Computed values

compound	case	functional	remark	result
a-Al2O3 (7.2 OH/nm²)	reaction OH* + imidazole → N2C3H3* + H2O, 1.11 nm² periodic slab, gas held at 10 Pa	transition-state theory on HSE06-D3(BJ)//r2SCAN+rVV10	not checked against measurements; one patch of a glass that a learned potential made; other bonds change too; the slab has a lower form	E_a for desorption of the gaseous product (Arrhenius, 250 °C) 0.85 eV; log10 of the rate coefficient for desorption of the gaseous product in s⁻¹ at 250 °C 8.2
a-HfO2 (6.7 OH/nm²)	reaction O-H* + HfCl4 → O-HfCl3* + HCl at a full inhibitor layer of hexanethiol (bound by HexSH + OH* → C6H13S* + H2O; 4.2 per nm²), less one molecule per cell,, 1.19 nm² periodic slab, gas held at 10 Pa	transition-state theory on r2SCAN+rVV10	not checked against measurements; one patch of a glass that a learned potential made; the separated products may be too high; with estimated vibrations	E_a for desorption of the gaseous product (Arrhenius, 250 °C) 0.23 eV; log10 of the attempt frequency for desorption of the volatile product in s⁻¹ at 250 °C 14.2; log10 of the rate coefficient for desorption of the gaseous product in s⁻¹ at 250 °C 12.1
a-SiO2 (4.1 OH/nm²)	reaction OH* + HexSH → C6H13S* + H2O (HexSH = hexanethiol), 1.45 nm² periodic slab, gas held at 10 Pa	transition-state theory on ωB97M-V//r2SCAN+rVV10	not checked against measurements; one patch of a glass that a learned potential made; the slab has a lower form	E_a for desorption of the gaseous product (Arrhenius, 250 °C) 0.25 eV; log10 of the rate coefficient for desorption of the gaseous product in s⁻¹ at 250 °C 11.9
hydroxylated monoclinic ZrO2(-111), with 4.5 bridging OH per nm²	reaction C6H11O* + H2O → C6H12O + OH* at a full inhibitor layer of 3-hexyne (bound by hexyne + H* → C6H11*; 3.0 per nm²), 1.33 nm² cell, gas at 10 Pa	transition-state theory on ωB97M-V//r2SCAN+rVV10	r2SCAN+rVV10 missed its lab check on layers' densities and losses	E_a for desorption of the gaseous product (Arrhenius, 250 °C) 1.03 eV; log10 of the rate coefficient for desorption of the gaseous product in s⁻¹ at 250 °C 8.5
a-TiO2 (4.1 OH/nm²)	reaction O-H* + Ru(EtCp)2 → O-Ru(EtCp)* + EtCpH (Ru(EtCp)2 = bis(ethylcyclopentadienyl)ruthenium) at a full inhibitor layer of bis(dimethylamino)dimethylsilane (bound by SiMe2(NMe2)2 + H* → SiC4H12N* + C2H7N; 2.0 per nm²), 1.46 nm² periodic slab, gas held at 10 Pa	transition-state theory on optB88-vdW//r2SCAN+rVV10	not checked against measurements; one patch of a glass that a learned potential made; with estimated vibrations	E_a for desorption of the gaseous product (Arrhenius, 250 °C) 0.86 eV; log10 of the rate coefficient for desorption of the gaseous product in s⁻¹ at 250 °C 10.0
bare copper(111)	reaction [C4H9O3P]H* + Hf(OtBu)4 → [C4H9O3P]Hf(OtBu)3* + tBuOH (Hf(OtBu)4 = tetrakis(tert-butoxo)hafnium) at a full inhibitor layer of butylphosphonic acid (bound by BuPO3H2 → PC4H10O3* + ½ H2; 5.4 per nm²), less one molecule per cell,, 1.48 nm² periodic slab, gas held at 10 Pa	transition-state theory on rev-vdW-DF2//r2SCAN+rVV10	not checked against measurements; a chelated product may be lower; a product has no bond to the surface, and might desorb; the reference layer relaxed to a lower form; the separated products may be too high; with estimated vibrations	E_a for desorption of the gaseous product (Arrhenius, 250 °C) 0.36 eV; log10 of the rate coefficient for desorption of the gaseous product in s⁻¹ at 250 °C 10.0
NH2/NH-terminated amorphous Si3N4 (4.3 NH2/nm², 4.3 NH/nm²)	reaction N-H* + BCl3 → N-BCl2* + HCl, 1.16 nm² periodic slab, gas held at 10 Pa	transition-state theory on rev-vdW-DF2//r2SCAN+rVV10	not checked against measurements; its edge-sharing tetrahedra may be unusually reactive; one patch of a glass that a learned potential made; the adsorbed by-product has given its proton to another atom; the slab has a lower form	E_a for desorption of the gaseous product (Arrhenius, 250 °C) 0.69 eV; log10 of the rate coefficient for desorption of the gaseous product in s⁻¹ at 250 °C 9.6
bare ruthenium(0001)	reaction [C7H5O]* + Ru(tmm)(CO)3 → [C7H5O]Ru(tmm)(CO)2* + CO (Ru(tmm)(CO)3 = tricarbonyl(trimethylenemethane)ruthenium) at a full inhibitor layer of benzaldehyde (bound by benzaldehyde → C7H5O* + ½ H2; 2.5 per nm²), 1.57 nm² periodic slab, gas held at 10 Pa	transition-state theory on optB88-vdW//r2SCAN+rVV10	not checked against measurements; with estimated vibrations	E_a for desorption of the gaseous product (Arrhenius, 250 °C) 0.28 eV; log10 of the rate coefficient for desorption of the gaseous product in s⁻¹ at 250 °C 11.9
OH-terminated wurtzite ZnO(0001) with a bridging hydroxyl density of 5.6 nm⁻²	reaction OH* + aniline → NHPh* + H2O, 1.08 nm² periodic slab, gas held at 10 Pa	transition-state theory on HSE06-D3(BJ)//r2SCAN+rVV10	not checked against measurements; the polar slab has an unscreened field	E_a for desorption of the gaseous product (Arrhenius, 250 °C) 0.91 eV; log10 of the rate coefficient for desorption of the gaseous product in s⁻¹ at 250 °C 7.7
AlN(0001) fully covered by NH2 and NH3 in a 3:1 ratio, one per top Al site	reaction Mo(cht)(CO)3 → Mo(cht)(CO)2* + CO (Mo(cht)(CO)3 = tricarbonyl(cycloheptatriene)molybdenum), 1.00 nm² periodic slab, gas held at 10 Pa	transition-state theory on HSE06-D3(BJ)//r2SCAN+rVV10	not checked against measurements; the polar slab has an unscreened field	E_a for desorption of the gaseous product (Arrhenius, 250 °C) 0.13 eV; log10 of the rate coefficient for desorption of the gaseous product in s⁻¹ at 250 °C 12.4
Cu2O(100) with 5.6 bridging OH per nm² (a model of copper's native oxide)	reaction C4H10O3P* + H2 → BuPO3H2 + H* at a full inhibitor layer of butylphosphonic acid (bound by BuPO3H2 + OH* → PC4H10O3* + H2O; 5.6 per nm²), 1.43 nm² cell, gas at 10 Pa	transition-state theory on r2SCAN+rVV10	this method missed its lab check on layers' densities and losses	E_a for desorption of the gaseous product (Arrhenius, 250 °C) 1.02 eV; log10 of the attempt frequency for desorption of the volatile product in s⁻¹ at 250 °C 21.1; log10 of the rate coefficient for desorption of the gaseous product in s⁻¹ at 250 °C 11.3
amorphous WO3 with 4.1 OH per nm² (a model of tungsten's native oxide)	reaction O-H* + Ru(EtCp)2 → O-Ru(EtCp)* + EtCpH (Ru(EtCp)2 = bis(ethylcyclopentadienyl)ruthenium) at a full inhibitor layer of trimethoxy(propyl)silane (bound by Si(nPr)(OMe)3 + H* → SiC5H13O2* + CH4O; 2.0 per nm²), less one molecule per cell,, 1.46 nm² cell, gas at 10 Pa	transition-state theory on r2SCAN+rVV10	not checked against measurements; one patch of a glass that a learned potential made; with estimated vibrations	E_a for desorption of the gaseous product (Arrhenius, 250 °C) 0.86 eV; log10 of the attempt frequency for desorption of the volatile product in s⁻¹ at 250 °C 19.6; log10 of the rate coefficient for desorption of the gaseous product in s⁻¹ at 250 °C 11.3